First-principles data

Crystal  Space group  Case  Method  Remark  Result
perovskite YTiO3  No. 62  (010) surface plane  PET-MAD, on structures that it relaxed and DFT didn't  on (010), C next to Y, H to Ti and Y  energy barrier for dissociating gaseous CH4 on the surface from a machine learning force field (MLFF), with structures optimised by the same model 0.63 eV; CH4 dissociation barrier from the adsorbed state, with energies and relaxed structures from a machine-learned interatomic potential 0.97 eV; energy of the CH4 dissociation transition state, optimised and evaluated with a machine-learned interatomic potential 0.63 eV
Al6 Au3 Cu1 Ni2 Pd6  No. 8  (001) surface plane  PET-MAD, on structures that it relaxed and DFT didn't  on the first side of (001), C next to Cu, H to Au and Cu  energy barrier for dissociating gaseous CH4 on the surface from a machine learning force field (MLFF), with structures optimised by the same model 1.13 eV; CH4 dissociation barrier from the adsorbed state, with energies and relaxed structures from a machine-learned interatomic potential 1.31 eV; energy of the CH4 dissociation transition state, optimised and evaluated with a machine-learned interatomic potential 1.13 eV; E_ads(dissociated CH4, adjacent fragments, MLIP//MLIP) 1.05 eV
Sc2 Y1  No. 191  (10-11) surface plane  PET-MAD, on structures that it relaxed and DFT didn't  on (10−11), C next to Sc, H to Sc and Y  energy barrier for dissociating gaseous CH4 on the surface from a machine learning force field (MLFF), with structures optimised by the same model 0.24 eV; CH4 dissociation barrier from the adsorbed state, with energies and relaxed structures from a machine-learned interatomic potential 0.44 eV; energy of the CH4 dissociation transition state, optimised and evaluated with a machine-learned interatomic potential 0.24 eV
Al1 Ga2 Tc1  No. 136  (111) surface plane  PET-MAD, on structures that it relaxed and DFT didn't  on (111), next to Tc  energy barrier for dissociating gaseous CH4 on the surface from a machine learning force field (MLFF), with structures optimised by the same model 0.34 eV; CH4 dissociation barrier from the adsorbed state, with energies and relaxed structures from a machine-learned interatomic potential 0.69 eV; energy of the CH4 dissociation transition state, optimised and evaluated with a machine-learned interatomic potential 0.34 eV